When Ti substituting for Zr in Zr2PdAl3 (R-3m) (1 in 8) is calculated with r²SCAN, the substitution energy E_sub is 0.51 eV.